Within rev-vdW-DF2//r²SCAN+rVV10, the reaction [C4H9S]* + ZnEt2 → Et* + [C4H9S]ZnEt (ZnEt2 = diethylzinc) at a full inhibitor layer of butanethiol (bound by BuSH + OH* → C4H9S* + H2O; 3.3 per nm²) on amorphous HfO2 with 6.7 OH/nm² (lateral cell area: 1.19 nm²) (remark: not checked against measurements; one patch of a glass that a learned potential made) is found to have a reaction energy from the separated reactants to the separated products of 0.96 eV.